First-principles data

r2SCAN predicts that the interface between Nb$_{3}$Mn and a-SiO$_{2}$ (remark: a learned potential made the glass) has a metal gate effective work function of 3.87 eV, a metal work function after separation from the dielectric of 3.74 eV and an unrelaxed work of separation of 2.27 J/m^2.

r2SCAN predicts that the interface between Ta$_{3}$Zn and a-Al$_{2}$O$_{3}$ (remark: a learned potential made the glass; this method failed a lab check: effective work function on HfO₂) has a metal gate effective work function of 3.92 eV.

r2SCAN predicts that the interface between Cr and a-SiO$_{2}$ (remark: a learned potential made the glass) has a metal gate effective work function of 4.05 eV, a metal work function after separation from the dielectric of 4.01 eV and an unrelaxed work of separation of 2.01 J/m^2.

r2SCAN gives the interface between Co$_{3}$Sr and a-HfSiO$_{4}$ (remark: a learned potential made the glass; this method failed a lab check: effective work function on HfO₂) a metal gate effective work function of 3.69 eV.

r2SCAN predicts that Ir3Sb on amorphous Al2O3 (remark: a learned potential made the glass; this method failed a lab check: effective work function on HfO₂) has a metal gate effective work function of 4.68 eV.

r2SCAN predicts that the interface between AlNi and a-SiO$_{2}$ (remark: a learned potential made the glass) has a metal gate effective work function of 4.11 eV, a metal work function after separation from the dielectric of 4.33 eV and an unrelaxed work of separation of 0.669 J/m^2.

r2SCAN predicts that the interface between Ba and a-SiO$_{2}$ (remark: a learned potential made the glass) has a metal gate effective work function of 2.81 eV and a metal work function after separation from the dielectric of 2.28 eV.

r2SCAN predicts that the interface between NbW and a-SiO$_{2}$ (remark: a learned potential made the glass) has a metal gate effective work function of 3.80 eV, a metal work function after separation from the dielectric of 3.72 eV and an unrelaxed work of separation of 2.21 J/m^2.